First-principles data

Al₃InP₄ (P4̄3m), Ge-on-Al substitution, an ordered alloy; DD-RSH-CAM (remark: a lower state may be missing; a charge may not be stable; a further charge may be stable; this method missed its lab check); lowest value of q among the stable charge states: -1 e
monoclinic HfO2 (P21/c), interstitial W; r²SCAN with HSE06 band edges (remark: a lower state may be missing); lowest value of q among the stable charge states: -2 e